Calculated properties

According to r²SCAN+U, a V_O^{0} center in K3NaNi4Si4O14 [P312, No. 149] has a vacancy-induced change in total magnetic moment of 0.00 Bohr magnetons. According to r²SCAN+rVV10, a V_Ge^{0} center in CsCu3Ge4Si3S12 [P-43n, No. 218] has a vacancy-induced change in total magnetic moment of 2 Bohr magnetons. At the r²SCAN level, a neutral Ti vacancy in Mg21Ti6O26 [Fm-3m] shows a vacancy-induced change in total magnetic moment of 0.00 Bohr magnetons. At the r²SCAN level, a neutral S vacancy in SrLaCuS3 [Pnma] shows a vacancy-induced change in total magnetic moment of 0.00 Bohr magnetons. According to r²SCAN, a V_O^{0} center in Ag3GeO4 [P-43n, No. 218] has a vacancy-induced change in total magnetic moment of -1.99 Bohr magnetons. At the r²SCAN level, a neutral S vacancy in Li8Ga2As2S3 [P-3m1] shows a vacancy-induced change in total magnetic moment of 0.00 Bohr magnetons. At the r²SCAN level, a neutral O vacancy in Ba3In2O6 [I4/mmm] shows a vacancy-induced change in total magnetic moment of 0.00 Bohr magnetons. At the r²SCAN+rVV10 level, a V_Te^{0} center in Ca2CuAsTe [P63/mmc, No. 194] shows a vacancy-induced change in total magnetic moment of 0.00 Bohr magnetons. At the r²SCAN level, a neutral N vacancy in CrMoN2 [P63/mmc] shows a vacancy-induced change in total magnetic moment of 0.34 Bohr magnetons. At the r²SCAN+rVV10 level, a V_Cd^{0} center in BaCdS2 [Pnma, No. 62] shows a vacancy-induced change in total magnetic moment of 0.00 Bohr magnetons. According to r²SCAN, a V_N^{0} center in Mn4TiN5 [I4/mmm, No. 139] has a vacancy-induced change in total magnetic moment of 0.38 Bohr magnetons. At the r²SCAN level, a V_O^{0} center in RuTaO5 [Cc, No. 9] shows a vacancy-induced change in total magnetic moment of 2 Bohr magnetons.